Computed values

Crystal  Symmetry  Method  Debye temperature from elastic wave velocities [K]
Al5P2As2Sb  R3m  PBEsol  394.8
Li3Lu3Zn2Ag  P-62m  SevenNet-l3i5 (machine-learned potential)  186.1